First-principles data

According to ωB97M-V//r2SCAN+rVV10, the reaction [C5H13O2Si]* + Mo(CO)6 → [C5H13O2Si]Mo(CO)5* + CO at a full inhibitor layer of trimethoxy(propyl)silane (bound by Si(nPr)(OMe)3 + H* → SiC5H13O2* + CH4O; 2.8 per nm²) on amorphous SiO2 with 4.1 OH/nm² (simulation cell cross-section 1.45 nm²) (remark: not checked against measurements; one patch of a glass that a learned potential made; the slab has a lower form) has an ETS relative to the separated reactants of 0.95 eV, an activation barrier relative to the adsorbed state of 1.43 eV, a ΔE, separated reactants → adsorbed products of 0.59 eV and an overall reaction energy, separated reactants to separated products of 0.60 eV.
According to rev-vdW-DF2//r2SCAN+rVV10, the reaction [C5H7O2]* + Ru(cymene)(chd) → [C5H7O2]Ru(cymene)* + chd (Ru(cymene)(chd) = (1,3-cyclohexadiene)(p-cymene)ruthenium) at a full inhibitor layer of acetylacetone (enol) (bound by Hacac + NH2* → C5H7O2* + NH3; 3.4 per nm²), less one molecule per cell, on a-Si3N4 slab terminated by NH2 (4.3 nm⁻²) and NH (4.3 nm⁻²) (simulation cell cross-section 1.16 nm²) (remark: not checked against measurements; from a constrained structure, not a true saddle; its edge-sharing tetrahedra may be unusually reactive; one patch of a glass that a learned potential made; the products lie above the transition state; the slab has a lower form) has an ETS relative to the separated reactants of 1.85 eV.